First-principles data

Formula & Symmetry & System & Method & Remark & Result \\
\hline
MoNi2Si2 & P4/mbm & - & DFT-PBEsol & - & elastic tensor component C33 389.2 GPa; elastic tensor component C44 102.3 GPa; νH 0.280; polycrystalline longitudinal sound velocity 7.172 km/s; polycrystalline transverse sound velocity 3.965 km/s; Debye temperature from elastic wave velocities 578.0 K \\
ScHfZr6 & P-6m2 & substitutional Ta on the Zr site (Ta_Zr) (site 1 of 2), 1 of 18 replaced & DFT-r2SCAN & - & a 6.462 Å; unit-cell edge length c 5.102 Å; average distance from the dopant site to its 12 nearest neighbors 3.155 Å; relative change in volume per atom -1.242 % \\
Ta2O5 & Cmmm & substitutional Y on the Ta site (Y_Ta), 1 of 8 replaced & DFT-HSE06 & doubtful: it includes the strain energy of another functional's geometry & substitutional energy 4.3 eV \\
CaLa3Se4 & Pm-3m & neutral Se-on-Ca antisite defect (Se_Ca), 32-atom host supercell, chemical potentials taken from the elemental phases & DFT-r2SCAN & doubtful & formation energy E_f 0.8 eV \\
Ga2PSb & Cm & - & DFT-HSE06 & - & a 13.55 Å; lattice parameter b 4.100 Å; unit-cell edge length c 7.112 Å; ρ 4.989 g/cc; mean nearest-neighbour distance 2.441 Å; lattice angle β of the conventional cell 100.0 degrees \\
MgPd5Zn2 & I4/mmm & (100) surface, 10.2 Å film & DFT-HSE06 & - & vacuum work function 4.4 eV \\
MgHgS2 & P1 & substitutional Ag on the Mg site (Ag_Mg) (site 1 of 2), 1 of 8 replaced & r²SCAN+SOC & doubtful: it includes the strain energy of another functional's geometry & substitutional energy 4.0 eV \\
ZrSnGe2Si4O16 & Cm & - & MS2 & - & hole effective mass (harmonic mean over directions) 1.522 mₑ \\
Sc5HfZn6 & Cmmm & (010) surface, 7.0 Å film & r²SCAN+SOC & - & electronic density of states near the Fermi level (within about 0.2 eV) 0.913 states/eV per atom \\
C3N2H4I & C2/m & - & DFT (LDA) & - & effective mass of electrons 1.81 mₑ \\
MnPd4Cu4 & - & (110) thin film, slab thickness of about 11 Å, indexed in the ordered cell, Cu atoms nearest the surface replaced with Au & DFT-HSE06 & - & vacuum work function 5.0 eV \\
Sb2O3 & Pccn & (001) surface, 10.8 Å film & r²SCAN+D3(BJ) & - & ionization energy 5.4 eV \\
Ca3Mg2In2 & - & (001) thin film, slab thickness of about 10 Å, indexed in the ordered cell, Ca atoms nearest the surface replaced with Ba & HSEsol & - & computed band gap 0.0 eV \\
PtPd3Ag2 & P21/m & (001) surface, 8.4 Å film & r²SCAN+SOC & - & electronic density of states near the Fermi level (within about 0.2 eV) 1.014 states/eV per atom \\
(110) Pt3Pd2 surface & I4/mmm & 3.9 Å thick & DFT-r2SCAN & - & electronic density of states near the Fermi level (within about 0.2 eV) 1.752 states/eV per atom \\
Pb4Hf3TiO12 & Pm & substitutional Sb on the Pb site (Sb_Pb) (site 3 of 3), 1 of 8 replaced & DFT-PBEsol & doubtful: the moment doesn't fit the electron count, so bands are partly filled on this k-mesh & net spin magnetic moment per cell 0.778 Bohr magnetons; largest local spin magnetic moment μ_spin 0.301 Bohr magnetons \\